Within r2SCAN, Zr at the Σ7 (0001) twist grain boundary in hcp Ru (solute on the Ru site 1.1 Å away from the interface plane, boundary area of 1.33 nm² per solute atom) (remark: this method missed its lab check) is found to have a solute binding energy relative to a substitutional site in bulk Ru, negative if bound of -0.51 eV.